formula	symmetry	method	distance to the next valence band [eV]
LiCdSbF6	No. 149	r²SCAN	2.48
YWO4Br	C2/m	r²SCAN	0.54
Tl3PbI5	No. 19	r2SCAN+rVV10	0.00
Na3La2YS6	No. 12	r²SCAN	0.00
NaCaSb	No. 189	r2SCAN+rVV10	0.15
C12H12Br2CdN2	C2/c	r2SCAN+rVV10	0.00
Sr2ScO3Cl	No. 129	r²SCAN	0.00
TiP2O6F2	No. 147	r2SCAN+rVV10	0.03
RbNdCr2O8	No. 164	r²SCAN	0.02
CaTi(SO4)3	No. 161	r²SCAN	0.00
Ag3(PF6)F2	No. 21	r2SCAN+rVV10	0.22
K2NaZn2H5C4O14	No. 14	r2SCAN+rVV10	0.00
(H3O)4(SO4)2·9H2O	No. 8	r2SCAN+rVV10	0.00
CsNaCdSe2	No. 119	r2SCAN+rVV10	0.09
Rb8Ga5H15	Fd-3	r²SCAN	0.00
C5H5CuIN3O	No. 15	r2SCAN+rVV10	0.00
Li7H5O	No. 63	r²SCAN	0.00
dysprosium oxysulfide	No. 164	r²SCAN	0.00
CsAuThTe3	No. 63	r2SCAN+rVV10	0.31
BaAl4O7	No. 15	r²SCAN	0.71
CaLaMgAl2Si3O12(OH)	P21/m	r²SCAN	0.00
C9H8BrN3O	No. 2	r2SCAN+rVV10	0.00
BiTa3(PO4)6	R3	r²SCAN	0.70
CaPbMgO4	No. 74	r²SCAN	0.22